Hg2PoTe in P4/mmm, +3% uniaxial strain along [110], other dimensions held / PET-MAD-S 1.6 (machine-learned potential) / min. optical phonon freq. at Γ (imag. as negative): 20.66 cm^-1
monoclinic Fe2PtCu8 in C2/m / PET-OMat-S (machine-learned potential) / min. optical phonon freq. at Γ (imag. as negative): 99.66 cm^-1
CuAs2O4 in P42/mbc, -1.5% biaxial strain in the (110) plane / PET-OMat-S+D3(BJ) (machine-learned potential) / energy difference ΔE with respect to the unstrained lattice: 2.016 meV/atom / mean in-plane normal stress in the tension-positive convention: -1.368 GPa
tetragonal Zn2SnSiAs4 in I-42m / r2SCAN meta-GGA / atomic volume: 23.2 Å3/atom
orthorhombic Co6Pd5Ni in Immm / r2SCAN meta-GGA / density of states within about 0.4 eV of the Fermi energy: 0.807 states/eV per atom / spin polarization near EF: -67.07 % / largest atomic spin magnetic moment: 2.154 μ_B
cubic PdNi3S4 in P-43m / PET-OMat-S (machine-learned potential) / incompressibility: 49 GPa
Na4Li4HfTiO8 in P-1 / MACE-MPA-0 (machine-learned potential) / atomic volume: 11.9 Å3/atom
tetragonal Fe8Si in I4/mmm, spins ferromagnetic / OFR2 / calculated bandgap: 0.00 eV
ZrTaSe4 in C2/m / r2SCAN+rVV10 / calculated bandgap: 0.00 eV
hexagonal Hf2Zr2Al3 in P6/mmm, +2% biaxial strain in the (0001) plane, other dimensions held / N12 / density of states within about 0.2 eV of the Fermi energy: 0.480 states/eV per atom / energy difference ΔE with respect to the unstrained lattice: 12.16 meV/atom / mean in-plane normal stress in the tension-positive convention: 5.221 GPa
C6H3I2NSe3 in P-1 / r2SCAN+D3(BJ) / atomic volume: 18.2 Å3/atom
orthorhombic CsKMg2BiSb in Aem2 / optPBE-vdW / hole effective mass mh* harmonically averaged over directions: 0.461 mₑ